1. InGaZnO4 in P2/m, Mg on Zn's site next to interstitial O, Ga and Zn ordered in rows, charge -2, atom: Mg with 6 O at 2.00 to 2.22 Å, part of the defect: PBEsol ΔSCF on r²SCAN geometries (remark: such values missed their lab check, which had only other elements; the frozen core may make Mg's shifts 10 to 20% too large) Mg 2p core-level binding energy shift relative to substitutional Mg on the Zn site in charge state 0 -0.81 eV